Simulation summary

alpha-Al2O3 (#167), lanthanum–zinc complex (La_Al–Zn_Al), 0 charge state, S = 1/2, symmetry close to C1
functional: DD-PBE0 on HSE06 geometries
sum of Al atomic spin populations: -0.01 electrons
sum of La atomic spin populations: 0.02 electrons
sum of O atomic spin populations: 0.99 electrons
sum of Zn atomic spin populations: 0.00 electrons